Calculations on rhombohedral Cu4In3LaO8 in R-3m, no. 166 with DFT-PBEsol yield a maximum zone-centre vibrational frequency of the computational cell of 671.7 cm-1, a G_H of 31.80 GPa, a Young's modulus (Voigt–Reuss–Hill average) of 87.92 GPa, a C11 of 160.5 GPa, a C12 of 76.65 GPa and a C13 of 103.5 GPa.

With HSE06+D3, we obtain for monoclinic SiSeS in P21, no. 4 a maximum zone-centre vibrational frequency of the computational cell of 583.1 cm-1 and an alloy formation enthalpy from the P21/c parent compounds SiS2 and SiSe2 of 4.848 meV/atom.

Calculations on triclinic SnCd2SiAsSb3 in P1, no. 1 with DFT (LDA) yield a maximum zone-centre vibrational frequency of the computational cell of 349.4 cm-1 and an alloy formation enthalpy from the C2 parent compounds Cd2Sn2AsSb3 and Cd2Si2AsSb3 of 2.587 meV/atom.

Calculations on Ag2Se in P212121 with DFT-r2SCAN yield a maximum zone-centre vibrational frequency of the computational cell of 174.4 cm-1.

Calculations on tetragonal zinc silicon phosphide (ZnSiP2) in P-4m2, no. 115 with PET-MAD-S 1.6+D3(BJ) (machine-learned potential) yield a maximum zone-centre vibrational frequency of the computational cell of 495.1 cm-1.

Calculations on tetragonal VLu2AsO8 in I-4m2, no. 119 with DFT-r2SCAN yield a maximum zone-centre vibrational frequency of the computational cell of 918.9 cm-1.

Calculations on BeHg3Te4 in I-42m with DFT-HSE06 yield a maximum zone-centre vibrational frequency of the computational cell of 420.5 cm-1.

With DFT-r2SCAN, we obtain for anatase-type tin dioxide a maximum zone-centre vibrational frequency of the computational cell of 748.4 cm-1.